At the HSE06 level, Mg on Hf's site next to interstitial Cu in monoclinic HfO2 (P21/c) (charge 0, spin 1/2, about C1 symmetry, nucleus: Cu with 4 O at 1.90 to 1.95 Å, 1 Mg at 2.46 Å and 1 Hf at 2.65 Å, part of the defect and with the most spin) shows a site spin magnetisation (Voronoi-cell integration) of 0.664 electrons, a spin-up minus spin-down s occupation in the atom's PAW sphere of 0.001 electrons, a p contribution to the site's PAW-sphere spin magnetisation of -0.005 electrons and a N_d↑ − N_d↓ in the atom's PAW sphere of 0.682 electrons. At the r2SCAN on HSE06 geometries level, the Mg_{Si}-Si_{C} associate in 4H-SiC (4H polytype, charge +1, spin 1/2, on the hexagonal site of Si and the quasi-cubic site of C, about Cs symmetry, nucleus: Si with 3 Si at 2.30 to 2.47 Å, 2 C at 2.31 to 2.33 Å and 1 Mg at 2.46 Å, part of the defect and with the most spin) (remark: this charge is never the stable one) shows a site spin magnetisation (Voronoi-cell integration) of 0.178 electrons.